Simulation summary

LaTe deposited on AlGaN2(000-1) was studied in r²SCAN, where its interfacial energy equals 1.79 J/m^2. Within r²SCAN, HfGa3 deposited on diamond(110) is found to have an interfacial energy of 3.38 J/m^2. PtAl2 deposited on Si(110) was studied in r²SCAN, where its interfacial energy equals 0.94 J/m^2. Within r²SCAN, Sc3In deposited on 6H-SiC(0001) is found to have an interfacial energy of 0.36 J/m^2.